First-principles data

Task: estimate the DD-RSH-CAM result for interstitial H (H$_{\mathrm{i}}$) in calcite-type ScBO$_3$.
Answer: (-/+) defect level above the top of the valence band 5.62 eV and (-/+) defect level below the bottom of the conduction band 2.76 eV